Calculated properties

With HISS, we obtain for Se-site Ga (Ga_Se) in CuAuSeS₃ in P2₁/m, monoclinic (dopant: Ga, 12.5%) a calculated maximum bandgap in the neighbourhood of the Fermi energy of 0.552 eV, a calculated gap between the highest occupied and lowest unoccupied levels of 0.552 eV and a maximum local spin moment of 0.160 μB.
Calculations on Fe-site Ni (Ni_Fe) in PtFe₃Hf₂ in P6₃/mmc, hexagonal (1/18 substitution) with GGA-PBEsol (remark: doubtful) yield an electronic density of states near the Fermi level (within about 0.4 eV) of 0.975 states/eV per atom, a spin polarization around the Fermi energy of 1.84 %, a total magnetization of the cell of 1.392 μB and a maximum local spin moment of 1.630 μB.
Calculations on a neutral Zn-on-Cu antisite defect (Zn_Cu) in Zn₂CuSr₂Sb₃ in P6₃/mmc, hexagonal (48-atom cell, chemical potentials of the pure elements) with r²SCAN yield an energy of formation of 0.42 eV.
With r2SCAN+D3(BJ), we obtain for a neutral P-on-As antisite defect (P_As) (next to 3 Ga and 1 In) in Ga₂In₃P₂As₃ in Cm, monoclinic (30-atom cell, chemical potentials of the pure elements) an energy of formation of -0.01 eV.
Calculations on NiZr₆Si₅ in C2/m, monoclinic (pair in the close arrangement) with HISS (remark: doubtful: it includes the strain energy of another functional's geometry) yield a defect–defect interaction energy (negative if attractive) of 1.506 eV.
With MS2, we obtain for Ga₂Co₂Fe₂NbTa in P-4m2, tetragonal (remark: doubtful: it includes the strain energy of another functional's geometry) a ΔH_mix relative to NbFeCoGa (F-43m) and TaFeCoGa (F-43m) of -0.281 meV/atom.
With r²SCAN, we obtain for the (11-20) face of ZnRhTi in P-3m1, trigonal (6.5 Å thick layer) an E_vac − EF of 4.33 eV.
Calculations on a neutral Al-on-Mn antisite defect (Al_Mn) (next to 4 Fe and 4 Mn) in AlFeMn₂ in F-43m, cubic (32-atom cell, chemical potentials of the pure elements) with MACE-MPA-0 (machine-learned potential) yield an energy of formation of -0.41 eV.
With r²SCAN, we obtain for an ultrathin sheet of Ga₂In₂SSe₃ in Pm, monoclinic (1-layer-thick film) a calculated bandgap of 2.06 eV.
With r2SCAN+rVV10, we obtain for a sheet of HfMoSn2Se8 in C2/m (2 layers) (remark: not the ground state) a net spin moment of 0.16 μ_B/atom.
Calculations on a neutral P-on-Cr antisite defect (P_Cr) in Pd₅CrP in P4/mmm, tetragonal (supercell of 28 atoms) with r2SCAN+rVV10 yield an electronic density of states near the Fermi level (within about 0.4 eV) of 0.526 states/eV per atom, a spin polarization around the Fermi energy of 58.67 %, a total magnetization of the cell of 11.68 μB and a maximum local spin moment of 3.658 μB.
With SG4, we obtain for the (100) face of α-vanadium(V) oxide (3.5 Å thick layer) an electron affinity χ of 5.07 eV. Measurements on V2O5 (Pmmn) find an electron affinity of 6.46 eV.
Calculations on Al₃TiAg₃Co in P2, monoclinic with GGA-PBEsol yield a D_calc of 7.023 g/cm³, an avg. NN distance rNN of 2.602 Å, a unit cell dimension a of 4.669 Å, a unit-cell parameter b of 5.671 Å, a unit-cell parameter c of 4.730 Å and a cell angle beta (conventional cell) of 105.2 deg.
Calculations on the (100) face of TiNaK₂OF₅ in I4mm, tetragonal (11.7 Å thick layer) with HSE12s yield an ionization potential (IP) of 8.33 eV.
With r²SCAN, we obtain for Zr₃Ca₂O₈ in C2/m, monoclinic a unit cell dimension a of 11.33 Å, a unit-cell parameter b of 6.522 Å, a unit-cell parameter c of 5.428 Å, a D_calc of 4.281 g/cm³, an avg. NN distance rNN of 2.121 Å and a cell angle beta (conventional cell) of 111.2 deg.
Calculations on the (101) face of TiScP in P4/nmm, tetragonal (13.1 Å thick layer) with HSEsol (remark: doubtful: it includes the strain energy of another functional's geometry) yield an E_surf of 2.38 J m⁻².
Calculations on Bi-site Sb (Sb_Bi) in Bi₃Zr₄ in I-43d, cubic (1/12 substitution) with TM (remark: doubtful: it includes the strain energy of another functional's geometry) yield a substitution energy of -0.89 eV.
Calculations on a neutral interstitial O atom (Oᵢ) in CuI₃ in P-1, triclinic (32-atom simulation cell, Cu-rich chemical potentials) with r2SCAN+D3(BJ)-ATM (remark: doubtful: it includes the strain energy of another functional's geometry) yield an energy of formation of 0.20 eV.
Calculations on a neutral Li-on-Ca antisite defect (Li_Ca) (8-fold site) in Ca₃Li₄Si₂N₆ in C2/m, monoclinic (supercell of 30 atoms) with HSE yield a calculated maximum bandgap in the neighbourhood of the Fermi energy of 3.453 eV, a calculated gap between the highest occupied and lowest unoccupied levels of 0.000 eV, a total magnetization of the cell of 1 μB and a maximum local spin moment of 0.092 μB.
With GGA-PBEsol, we obtain for the (110) surface of La2AgCu in P4/mmm (13.1 Å film) an E_surf of 0.90 J m⁻².
With GAM, we obtain for the (10-10) face of In₃PdCa₃Ge₂ in P-62m, hexagonal (12.6 Å thick layer) an electronic density of states near the Fermi level (within about 0.2 eV) of 0.517 states/eV per atom.
Calculations on Au substituting for Fe in WFeCo2 in P4/mmm (1 in 8) with GGA-PBEsol yield an electronic density of states near the Fermi level (within about 0.4 eV) of 0.931 states/eV per atom.
With r²SCAN, we obtain for Se substituting for Te in La5Co2Te in Fmmm (1 in 4) a substitution energy of -0.35 eV.
Calculations on MnBaAs₂O₈ in C2/m, monoclinic with r²SCAN (remark: not the ground state; doubtful) yield a hole conductivity effective mass (directional harmonic mean) of 2.734 m0.
Calculations on W₃MoZr₂O₁₆ in P1, triclinic with GGA-PBEsol yield a calculated bandgap of 2.69 eV.
With r²SCAN, we obtain for K substituting for Cs in Cs2TcF6 in P-3m1 (25% K) an electronic density of states near the Fermi level (within about 0.4 eV) of 0.932 states/eV per atom.
With MS0, we obtain for the (010) surface of PtPd4Bi in C2/m (8.5 Å film) an E_vac − EF of 4.68 eV.
With GGA-PBEsol, we obtain for L21 SnPd₂Hf a formation energy per atom of -0.74 eV/atom.
With PET-MAD-S 1.6 (machine-learned potential), we obtain for LiCa5Zn5Sn in Imm2 a highest zone-center phonon frequency of the computed cell of 288.1 cm⁻¹.
Calculations on the (101) surface of Y5Sc4In4 in I4/m (13.2 Å film) with vdW-DF3-opt1 (remark: doubtful: it includes the strain energy of another functional's geometry) yield an E_surf of 1.36 J m⁻².
With TASK, we obtain for a neutral Cr self-interstitial (Crᵢ) in CrMnCsF₆ in P312, trigonal (supercell of 27 atoms) a total magnetization of the cell of 30 μB and a maximum local spin moment of 4.690 μB.
With GGA-PBEsol, we obtain for CeCsS₂ in R-3m, rhombohedral a volume per atom of 30.0 Å³ per atom.